Calculated properties

At the DD-PBE0 on HSE06 geometries level, F on O's site next to Sr on La's site in hexagonal La2O3 in P-3m1 (charge +1, spin 1/2, on the O site with 6 La at a mean 2.73 Å, about C1 symmetry, nucleus: Sr with 6 O at 2.38 to 2.83 Å and 1 F at 2.82 Å, part of the defect, 2.83 Å from the atom with the most spin) (remark: a lower, rearranged state exists) shows a quadrupole coupling eQVzz/h of ⁸⁷Sr of 54.0 MHz and a net spin on the atom (in its Voronoi cell) of 0.000 electrons.

At the PBEsol on HSE06 geometries level, the complex formed by Mg substituting for Ti and H in an interstitial position (Mg_Ti–H_i) in tetragonal strontium titanium trioxide (charge 0, spin 1/2, about C1 symmetry, nucleus: Sr with 12 O at 2.61 to 2.92 Å, 2.81 Å from the atom with the most spin) (remark: this charge is never the stable one; some of the distortion may be the host's own) shows a quadrupole coupling eQVzz/h of ⁸⁷Sr of 14.9 MHz and a net spin on the atom (in its Voronoi cell) of -0.002 electrons.